Computed values

| Compound | Symmetry | Theory | Theoretical bandgap energy [eV] | experiment |
|---|---|---|---|---|
| La3RuZn | P-1 | r²SCAN | 0.00 | - |
| SrZnAsBr | R-3m | HSE | 1.35 | - |
| KCaCdBr5 | C2/c | r2SCAN+rVV10 | 3.87 | - |
| ZnInAlTe4 | I-4 | r2SCAN+rVV10 | 1.49 | - |
| TaPtZn | P-62m | r²SCAN | 0.00 | - |
| Na3Cd2SbO6 | C2/m | HSE | 3.15 | - |
| ScIrGa | Pnma | r²SCAN | 0.00 | - |
| KCoI3 | P6_3/mmc | HSE | 2.77 | - |
| CaCoIrAs2 | I-4m2 | HSE | 0.00 | - |
| ordered Cd0.5Zn0.5O | Cm | HSE | 1.38 | - |
| Mg5(CO3)4(OH)2·4H2O | P21/c | HSE | 6.54 | - |
| CsKPtSe2 | Imm2 | HSE | 2.00 | - |
| Mn4CrS8 | R-3m | HSE | 0.00 | - |
| Rb2MgHf2Se6 | C2/m | HSE | 2.15 | - |
| KIO3 | R3c | GW (G0W0@r2SCAN) | 5.28 | KIO3 (P1): optical gap 4.02 eV (single crystal, 298 K, optical absorption edge) |
| Na3Ca2PaSe6 | C2/m | HSE | 2.96 | - |